We ran DD-PBE0 on HSE06 geometries on an aluminum-site vacancy next to a substitutional gallium impurity at the aluminum site in wurtzite AlN (charge -1, spin 1, about C1 symmetry, nucleus: N with 2 Al at 1.86 Å and 1 Ga at 1.92 Å, 3.53 Å from the atom with the most spin) and found that its isotropic ¹⁴N hyperfine coupling a is 16.4 MHz, its axial ¹⁴N hyperfine coupling b (A∥ = a + 2b) is 18.3 MHz, its quadrupole coupling eQVzz/h of ¹⁴N is 4.89 MHz and its net spin on the atom (in its Voronoi cell) is 0.802 electrons.